{"formula": "wurtzite GaN", "sg": "P63mc", "case": "Ga on N's site, charge -1, spin 1/2, about Cs symmetry, nucleus: Ga with 3 N at 1.94 to 1.99 Å and 1 Ga at 2.22 Å, 2.22 Å from the atom with the most spin, mean of 2 alike", "xc": "HSE06", "quadrupole coupling eQVzz/h of ⁶⁹Ga [MHz]": -19.8, "field-gradient asymmetry η": 0.69, "net spin on the atom (in its Voronoi cell) [electrons]": 0.064, "net s spin on the atom (in its PAW sphere) [electrons]": 0.011, "net p spin on the atom (in its PAW sphere) [electrons]": 0.029, "net d spin on the atom (in its PAW sphere) [electrons]": 0.007}